Computed values

## the reaction RuCl(CO)* → RuCl* + CO* on Ru/Si-terminated CsCl-type RuSi(110)
optB88-vdW//rev-vdW-DF2 results
remark: the same calculation in rev-vdW-DF2 missed its lab check
barrier height from the adsorbed reactant to the transition state: 0.83 eV

## surface step CHC* ⟶ CH* + C* on the silicon-terminated (112) facet of tetragonal WSi₂
optB88-vdW//rev-vdW-DF2 results
remark: the same calculation in rev-vdW-DF2 missed its lab check; a much lower path may exist
barrier height from the adsorbed reactant to the transition state: 1.97 eV

## CH₃C(CH₃)OH* → CH₃C(CH₃)O* + H* on Rh(111)
RPBE//rev-vdW-DF2 results
barrier height from the adsorbed reactant to the transition state: 0.78 eV

## reaction MoO(Cp)* → MoO* + (Cp)* on Mo(111)
optB88-vdW//rev-vdW-DF2 results
remark: the same calculation in rev-vdW-DF2 missed its lab check
barrier height from the adsorbed reactant to the transition state: 0.50 eV

## surface reaction Si(CH₃)₂(CHCH₂)_ads → Si(CH₃)₂_ads + CH₂CH_ads over Cu(111)
rev-vdW-DF2 results
remark: this method missed its lab check
barrier height from the adsorbed reactant to the transition state: 0.93 eV

## reaction CoI* → Co* + I* on the Co/Si-terminated CoSi(100) surface
optB88-vdW//rev-vdW-DF2 results
remark: the same calculation in rev-vdW-DF2 missed its lab check
barrier height from the adsorbed reactant to the transition state: 0.80 eV

## B–N bond scission of BN* to B* + N* over the Al/Ir termination of IrAl(110)
optB88-vdW//rev-vdW-DF2 results
remark: the same calculation in rev-vdW-DF2 missed its lab check
barrier height from the adsorbed reactant to the transition state: 1.66 eV

## cleavage of hydrogen from surface-bound CH₃CH₂CH₂, with CH₃CH₂CH and H both staying adsorbed, on Al₃Ta(110) terminated by aluminum
r2SCAN+rVV10//rev-vdW-DF2 results
remark: the same calculation in rev-vdW-DF2 missed its lab check
barrier height from the adsorbed reactant to the transition state: 1.52 eV